{"compound": "Y2MnPt7P3", "space_group": "#119", "method": "r²SCAN", "states at the Fermi level per eV per atom of its element (Y 4d)": 0.37, "states at the Fermi level per eV per atom of its element (Mn 3d)": 0.072, "states at the Fermi level per eV per atom of its element (Pt 5d)": 0.35, "states at the Fermi level per eV per atom of its element (P 3p)": 0.25}